DFT results

With DFT-r2SCAN, we obtain for an O atom (bonded to 1 In and 2 Ga; 3.86 Å from the defect) at interstitial H (charge +1; as a hydroxyl; nearest metals Ga at 2.4 Å, Ga at 2.4 Å, Ga at 2.8 Å, Zn at 3.0 Å and Ga at 3.1 Å) in amorphous In-Ga-Zn oxide (In:Ga:Zn = 1:4:1) (remark: such values missed their lab check; a learned potential made the glass) an oxygen-17 quadrupolar coupling C_Q of 3.58 MHz and an EFG asymmetry parameter η of 0.51. Calculations on an O atom (bonded to 3 In and 1 Zn; 3.50 Å from the defect) at an O vacancy holding one H (charge -1; as H on metal; the missing O was bonded to 3 In and 1 Zn; nearest metals In at 1.6 Å, In at 2.0 Å, Zn at 2.3 Å, In at 2.7 Å and In at 3.6 Å) in amorphous oxide of In and Zn in the atomic ratio 1:3 with HSE06 on r2SCAN geometries (remark: such values missed their lab check; a learned potential made the glass; it may ionize in a larger cell; metals trap two of the electrons, and in HSE06 such forms are almost never as stable as charge +1) yield an oxygen-17 quadrupolar coupling C_Q of -2.06 MHz. With HSE06 on r2SCAN geometries, we obtain for an O atom (bonded to 3 In at 2.07 to 2.12 Å) in amorphous In-Ga oxide (In:Ga = 2:1) (defect-free, quenched sample 3) (remark: such values missed their lab check; a learned potential made the glass) an oxygen-17 quadrupolar coupling C_Q of 6.61 MHz. Calculations on an O atom (bonded to 3 In; 3.18 Å from the defect) at an O vacancy (charge 0; the missing O was bonded to 2 In, 1 Ga and 1 Zn; nearest metals In at 1.7 Å, Ga at 1.8 Å, Zn at 2.2 Å, In at 2.4 Å and In at 3.4 Å) in amorphous oxide with a metal composition of In:Ga:Zn = 3:2:1 with DFT-r2SCAN (remark: such values missed their lab check; a learned potential made the glass) yield an oxygen-17 quadrupolar coupling C_Q of 5.86 MHz and an EFG asymmetry parameter η of 0.50. With LAK on r2SCAN geometries, we obtain for an O atom (neighbours In at 2.08 Å (which has 5 O), In at 2.14 Å (5 O), In at 2.20 Å (6 O), Zn at 2.28 Å (5 O); 3.66 Å from the defect) at an O vacancy holding two H (charge 0; as two H on metals; the missing O was bonded to 3 In; nearest metals In at 1.8 Å, In at 2.2 Å, In at 2.3 Å, In at 3.1 Å and In at 3.3 Å) in amorphous oxide of In and Zn in the atomic ratio 5:1 (remark: such values missed their lab check; a learned potential made the glass; includes a lasting rearrangement of the glass) an oxygen-17 quadrupolar coupling C_Q of 3.30 MHz and an EFG asymmetry parameter η of 0.42. With DFT-r2SCAN, we obtain for an O atom (bonded to 1 In and 2 Ga at 1.77 to 2.10 Å) in amorphous oxide of In and Ga in the atomic ratio 1:2 (sample 5, generated by quenching, no defect introduced) (remark: such values missed their lab check; a learned potential made the glass) an oxygen-17 quadrupolar coupling C_Q of 4.26 MHz and an EFG asymmetry parameter η of 0.88. Calculations on an O atom (bonded to 4 In; to 3 In and 1 Ga without the defect; 3.62 Å from the defect) at an O vacancy holding one H (charge +1; as H on metal; the missing O was bonded to 3 In; nearest metals In at 2.2 Å, In at 2.5 Å, In at 2.6 Å, In at 2.8 Å and Ga at 3.0 Å) in amorphous oxide of In and Ga in the atomic ratio 3:1 with DFT-r2SCAN (remark: such values missed their lab check; a learned potential made the glass) yield an oxygen-17 quadrupolar coupling C_Q of -2.21 MHz and an EFG asymmetry parameter η of 0.06. With HSE06 on r2SCAN geometries, we obtain for an O atom (bonded to 2 In and 1 Zn; 3.61 Å from the defect) at an O vacancy holding one H (charge -1; as H on metal; the missing O was bonded to 1 In and 2 Zn; nearest metals Zn at 1.7 Å, In at 1.9 Å, Zn at 2.0 Å, Zn at 3.1 Å and Zn at 3.4 Å) in amorphous In-Zn oxide (In:Zn = 1:1) (remark: such values missed their lab check; a learned potential made the glass; it may ionize in a larger cell; metals trap two of the electrons, and in HSE06 such forms are almost never as stable as charge +1) an oxygen-17 quadrupolar coupling C_Q of 3.93 MHz. Calculations on an O atom (bonded to 1 In, 1 Ga and 2 Zn at 1.88 to 2.22 Å) in amorphous oxide with a metal composition of In:Ga:Zn = 3:1:1 (sample 6, generated by quenching, no defect introduced) with DFT-r2SCAN (remark: such values missed their lab check; a learned potential made the glass) yield an oxygen-17 quadrupolar coupling C_Q of 2.95 MHz and an EFG asymmetry parameter η of 0.28. Calculations on an O atom (bonded to 1 In, 1 Ga and 1 Zn; 3.19 Å from the defect) at two interstitial H from a split H2 (charge 0; as one H on metal and a hydroxyl; the metals nearest to either H are In at 1.9 Å, Zn at 2.4 Å, Zn at 2.4 Å, Zn at 2.5 Å and Zn at 2.5 Å) in amorphous oxide with a metal composition of In:Ga:Zn = 2:1:2 with LAK on r2SCAN geometries (remark: such values missed their lab check; a learned potential made the glass) yield an oxygen-17 quadrupolar coupling C_Q of 4.79 MHz. Calculations on an O atom (bonded to 1 In and 2 Ga; 3.54 Å from the defect) at an O vacancy holding one H (charge -1; as H on metal; the missing O was bonded to 1 In and 2 Ga; nearest metals Ga at 1.4 Å, Ga at 1.6 Å, In at 2.4 Å, Ga at 2.9 Å and Ga at 3.4 Å) in amorphous In-Ga oxide (In:Ga = 1:5) with LAK on r2SCAN geometries (remark: such values missed their lab check; a learned potential made the glass; metals trap two of the electrons, and in HSE06 such forms are almost never as stable as charge +1; the sign means little, as η is near 1) yield an oxygen-17 quadrupolar coupling C_Q of 4.73 MHz. Calculations on an O atom (bonded to 1 In, 2 Ga and 1 Zn; 2.65 Å from the defect) at an O vacancy holding one H (charge -1; as H on metal; the missing O was bonded to 2 In and 1 Zn; nearest metals In at 1.8 Å, In at 1.9 Å, Zn at 2.2 Å, Ga at 2.8 Å and Ga at 3.0 Å) in amorphous InGaZnO4 with DFT-r2SCAN (remark: such values missed their lab check; a learned potential made the glass; the structure isn't a minimum in HSE06; it may ionize in a larger cell; metals trap two of the electrons, and in HSE06 such forms are almost never as stable as charge +1) yield an oxygen-17 quadrupolar coupling C_Q of -1.94 MHz and an EFG asymmetry parameter η of 0.46. With HSE06 on r2SCAN geometries, we obtain for an O atom (bonded to 1 In, 1 Ga and 2 Zn at 1.86 to 2.21 Å) in amorphous oxide with a metal composition of In:Ga:Zn = 1:3:6 (sample 6, generated by quenching, no defect introduced) (remark: such values missed their lab check; a learned potential made the glass) an oxygen-17 quadrupolar coupling C_Q of 1.54 MHz. With DFT-r2SCAN, we obtain for an O atom (bonded to 2 In and 2 Ga; 2.89 Å from the defect) at an O vacancy with one H 2.1 Å away (charge -1; as H on metal; the missing O was bonded to 3 Ga; the metals nearest to the vacant site are Ga at 1.7 Å, In at 1.7 Å, Ga at 2.7 Å, Ga at 3.3 Å and Ga at 3.4 Å) in amorphous oxide of In and Ga in the atomic ratio 1:1 (remark: such values missed their lab check; a learned potential made the glass; metals trap two of the electrons, and in HSE06 such forms are almost never as stable as charge +1; includes a lasting rearrangement of the glass) an oxygen-17 quadrupolar coupling C_Q of 3.12 MHz and an EFG asymmetry parameter η of 0.14. Calculations on an O atom (bonded to 1 In and 2 Zn; 3.02 Å from the defect) at interstitial H (charge -1; as H on metal; nearest metals In at 1.8 Å, In at 2.1 Å, In at 2.4 Å, Zn at 3.0 Å and Zn at 3.1 Å) in amorphous oxide of In and Zn in the atomic ratio 2:1 with LAK on r2SCAN geometries (remark: such values missed their lab check; a learned potential made the glass; usually not the lowest form at this charge) yield an oxygen-17 quadrupolar coupling C_Q of 5.07 MHz. Calculations on an O atom (bonded to 3 Ga at 1.89 to 2.07 Å) in amorphous-phase Ga2O3 (sample 6, generated by quenching, no defect introduced) with HSE06 on r2SCAN geometries (remark: such values missed their lab check; a learned potential made the glass) yield an oxygen-17 quadrupolar coupling C_Q of 4.66 MHz. Calculations on an O atom (bonded to 2 Ga and 2 Zn at 1.84 to 2.22 Å) in amorphous oxide of Ga and Zn in the atomic ratio 1:1 (sample 7, generated by quenching, no defect introduced) with DFT-r2SCAN (remark: such values missed their lab check; a learned potential made the glass) yield an oxygen-17 quadrupolar coupling C_Q of -4.09 MHz and an EFG asymmetry parameter η of 0.32. Calculations on an O atom (bonded to 1 In, 1 Ga and 1 Zn; 3.04 Å from the defect) at interstitial H (charge -1; as a hydroxyl; nearest metals Ga at 2.3 Å, Ga at 2.4 Å, In at 2.8 Å, In at 2.8 Å and Zn at 2.9 Å) in amorphous oxide with a metal composition of In:Ga:Zn = 1:1:2 with DFT-r2SCAN (remark: such values missed their lab check; a learned potential made the glass; it may ionize in a larger cell; metals trap two of the electrons, and in HSE06 such forms are almost never as stable as charge +1; includes a lasting rearrangement of the glass) yield an oxygen-17 quadrupolar coupling C_Q of 5.70 MHz and an EFG asymmetry parameter η of 0.25. With LAK on r2SCAN geometries, we obtain for an O atom (bonded to 3 In; 3.56 Å from the defect) at interstitial H (charge -1; as a hydroxyl; nearest metals In at 2.5 Å, In at 2.7 Å, In at 2.9 Å, In at 2.9 Å and In at 3.1 Å) in amorphous-phase In2O3 (remark: such values missed their lab check; a learned potential made the glass; the structure isn't a minimum in HSE06; it may ionize in a larger cell; metals trap two of the electrons, and in HSE06 such forms are almost never as stable as charge +1) an oxygen-17 quadrupolar coupling C_Q of 5.09 MHz. With LAK on r2SCAN geometries, we obtain for an O atom (bonded to 2 In and 2 Zn; 3.59 Å from the defect) at an O vacancy (charge 0; the missing O was bonded to 3 In and 1 Zn; nearest metals In at 2.2 Å, In at 2.3 Å, Zn at 2.4 Å, Zn at 3.2 Å and Zn at 3.2 Å) in amorphous oxide with a metal composition of In:Ga:Zn = 2:1:3 (remark: such values missed their lab check; a learned potential made the glass; it may ionize in a larger cell; includes a lasting rearrangement of the glass; the sign means little, as η is near 1) an oxygen-17 quadrupolar coupling C_Q of 3.24 MHz. With HSE06 on r2SCAN geometries, we obtain for an O atom (bonded to 3 In and 1 Ga; 3.95 Å from the defect) at interstitial H (charge -1; as H on metal; nearest metals In at 1.8 Å, In at 1.9 Å, Zn at 2.7 Å, Zn at 3.0 Å and In at 3.2 Å) in amorphous oxide with a metal composition of In:Ga:Zn = 2:1:1 (remark: such values missed their lab check; a learned potential made the glass; usually not the lowest form at this charge; the sign means little, as η is near 1) an oxygen-17 quadrupolar coupling C_Q of -2.03 MHz. Calculations on an O atom (bonded to 3 In and 1 Ga; 2.79 Å from the defect) at an O vacancy (charge +2; the missing O was bonded to 4 In; nearest metals In at 2.0 Å, In at 2.2 Å, In at 2.3 Å, In at 2.3 Å and Ga at 3.4 Å) in amorphous oxide with a metal composition of In:Ga:Zn = 10:1:1 with LAK on r2SCAN geometries (remark: such values missed their lab check; a learned potential made the glass) yield an oxygen-17 quadrupolar coupling C_Q of -0.82 MHz. With LAK on r2SCAN geometries, we obtain for an O atom (bonded to 1 Ga and 2 Zn; 3.09 Å from the defect) at an O vacancy (charge 0; the missing O was bonded to 2 Ga and 2 Zn; nearest metals Zn at 1.6 Å, Zn at 1.6 Å, Ga at 1.9 Å, Ga at 2.5 Å and Ga at 3.5 Å) in amorphous oxide of Ga and Zn in the atomic ratio 2:1 (remark: such values missed their lab check; a learned potential made the glass) an oxygen-17 quadrupolar coupling C_Q of 4.99 MHz. Calculations on an O atom (bonded to 3 Zn; 3.91 Å from the defect) at interstitial H (charge -1; as a hydroxyl; nearest metals Zn at 2.4 Å, Zn at 2.5 Å, Zn at 2.5 Å, Zn at 2.8 Å and Zn at 3.1 Å) in amorphous oxide of Ga and Zn in the atomic ratio 1:5 with LAK on r2SCAN geometries (remark: such values missed their lab check; a learned potential made the glass; it may ionize in a larger cell; metals trap two of the electrons, and in HSE06 such forms are almost never as stable as charge +1) yield an oxygen-17 quadrupolar coupling C_Q of 4.20 MHz.